DFT results

MnSn (P6/mmm) by DFT (r2SCAN) => lowest zone-centre optic mode frequency (negative when imaginary) 92.92 cm⁻¹